| Compound | Case | Functional | Result |
|---|---|---|---|
| gaseous ZrCl3(OSiMe3)⁺ | doublet, cation of: trichloro(trimethylsiloxo)zirconium | ωB97X-D3(BJ) | Hirshfeld charge q(Zr) 0.75 e; lowest Hirshfeld (stockholder) charge at any one chlorine centre -0.14 e; maximum Cl partial atomic charge (Hirshfeld) -0.12 e; Hirshfeld charge on the trimethylsiloxo ligand 0.64 e; integrated spin density on the Zr atom (Hirshfeld partitioning) 0.00; Hirshfeld spin population on each Cl atom 0.00 |
| gaseous ZrCp(NMe2)3⁺ | doublet, cation of: (cyclopentadienyl)tris(dimethylamido)zirconium | ωB97X-D3(BJ) | Hirshfeld charge q(Zr) 0.59 e; q_Hirshfeld(Cp) 0.11 e; minimum Hirshfeld charge of any NMe2 ligand -0.06 e; highest Hirshfeld charge on an NMe2 ligand 0.36 e; integrated spin density on the Zr atom (Hirshfeld partitioning) -0.01; Hirshfeld spin population on the Cp ligand 0.05 |
| gaseous ZrPhCl3 | name: trichloro(phenyl)zirconium | ωB97X-D3(BJ) | Hirshfeld charge q(Zr) 0.64 e; Hirshfeld charge on the phenyl ligand -0.09 e; Hirshfeld charge q(Cl) per atom -0.18 e |
| gaseous ZrCpBr3⁺ | doublet, cation of: tribromo(cyclopentadienyl)zirconium | ωB97X-D3(BJ) | Hirshfeld charge q(Zr) 0.50 e; q_Hirshfeld(Cp) 0.60 e; lowest Hirshfeld (stockholder) charge at any one bromine centre -0.06 e; maximum Br partial atomic charge (Hirshfeld) 0.03 e; integrated spin density on the Zr atom (Hirshfeld partitioning) 0.03; Hirshfeld spin population on the Cp ligand 0.69 |
| gaseous Zr(MeCp)2⁻ | quartet, anion of: bis(methylcyclopentadienyl)zirconium | ωB97X-D3(BJ) | Hirshfeld charge q(Zr) -0.02 e; Hirshfeld charge on each methylcyclopentadienyl ligand -0.49 e; integrated spin density on the Zr atom (Hirshfeld partitioning) 2.05; Hirshfeld spin population on each methylcyclopentadienyl ligand 0.48 |
| gaseous ZrFCl2 | name: dichlorofluorozirconium | ωB97X-D3(BJ) | Hirshfeld charge q(Zr) 0.68 e; Hirshfeld charge q(F) -0.26 e; Hirshfeld charge q(Cl) per atom -0.21 e; integrated spin density on the Zr atom (Hirshfeld partitioning) 0.96; integrated spin density on the F atom (Hirshfeld partitioning) 0.01; Hirshfeld spin population on each Cl atom 0.01 |
| gaseous Zr(OtBu)2⁺ | doublet, cation of: bis(tert-butoxo)zirconium | ωB97X-D3(BJ) | Hirshfeld charge q(Zr) 0.99 e; Hirshfeld charge on each tert-butoxo ligand 0.00 e; integrated spin density on the Zr atom (Hirshfeld partitioning) 0.97; Hirshfeld spin population on each tert-butoxo ligand 0.01 |
| gaseous ZrO2⁻ | doublet, anion of: zirconium dioxide | ωB97X-D3(BJ) | Hirshfeld charge q(Zr) 0.23 e; Hirshfeld charge q(O) per atom -0.61 e; integrated spin density on the Zr atom (Hirshfeld partitioning) 1.00; Hirshfeld spin population on each O atom 0.00 |
| gaseous ZrCp2Cl2 | name: dichlorobis(cyclopentadienyl)zirconium | ωB97X-D3(BJ) | Hirshfeld charge q(Zr) 0.47 e; Hirshfeld charge per Cp ligand 0.03 e; Hirshfeld charge q(Cl) per atom -0.27 e |
| gaseous ZrCl2(OtBu)⁻ | singlet, anion of: (tert-butoxo)dichlorozirconium | ωB97X-D3(BJ) | Hirshfeld charge q(Zr) 0.03 e; Hirshfeld charge q(Cl) per atom -0.36 e; sum of Hirshfeld atomic charges over the tert-butoxido ligand -0.32 e |
| gaseous ZrCl(NH2)2⁺ | singlet, cation of: diamidochlorozirconium | ωB97X-D3(BJ) | Hirshfeld charge q(Zr) 1.11 e; Hirshfeld charge q(Cl) -0.10 e; Hirshfeld charge on each NH2 ligand -0.01 e |
| gaseous Zr(iPr)Cl3⁻ | doublet, anion of: trichloro(isopropyl)zirconium | ωB97X-D3(BJ) | Hirshfeld charge q(Zr) 0.38 e; Hirshfeld charge on the isopropyl group -0.35 e; lowest Hirshfeld (stockholder) charge at any one chlorine centre -0.36 e; maximum Cl partial atomic charge (Hirshfeld) -0.33 e; integrated spin density on the Zr atom (Hirshfeld partitioning) 0.84; Hirshfeld spin population on the isopropyl ligand 0.05 |
| gaseous ZrCl3(OiPr)⁺ | doublet, cation of: trichloro(isopropoxo)zirconium | ωB97X-D3(BJ) | Hirshfeld charge q(Zr) 0.76 e; Hirshfeld charge q(Cl) per atom -0.09 e; Hirshfeld partial charge of the isopropoxo ligand 0.51 e; integrated spin density on the Zr atom (Hirshfeld partitioning) 0.01; Hirshfeld spin population on each Cl atom 0.00; integrated Hirshfeld spin density on the isopropoxy group 0.96 |
| gaseous ZrCpH2⁻ | triplet, anion of: (cyclopentadienyl)dihydridozirconium | ωB97X-D3(BJ) | Hirshfeld charge q(Zr) 0.04 e; q_Hirshfeld(Cp) -0.47 e; lowest partial atomic charge (Hirshfeld) on a lone hydrogen attached to the central zirconium -0.29 e; max q_Hirshfeld(terminal H on central Zr) -0.27 e; integrated spin density on the Zr atom (Hirshfeld partitioning) 1.55; Hirshfeld spin population on the Cp ligand 0.41 |
| gaseous ZrCp2Me2⁻ | doublet, anion of: bis(cyclopentadienyl)dimethylzirconium | ωB97X-D3(BJ) | Hirshfeld charge q(Zr) 0.39 e; Hirshfeld charge per Cp ligand -0.34 e; q_Hirshfeld per Me ligand -0.36 e; integrated spin density on the Zr atom (Hirshfeld partitioning) 0.57; Hirshfeld spin population on each cyclopentadienyl ligand 0.17; Hirshfeld spin population of each methyl group bound to the central atom 0.04 |
| gaseous ZrCpBr3 | name: tribromo(cyclopentadienyl)zirconium | ωB97X-D3(BJ) | Hirshfeld charge q(Zr) 0.46 e; q_Hirshfeld(Cp) 0.10 e; Hirshfeld charge q(Br) per atom -0.18 e |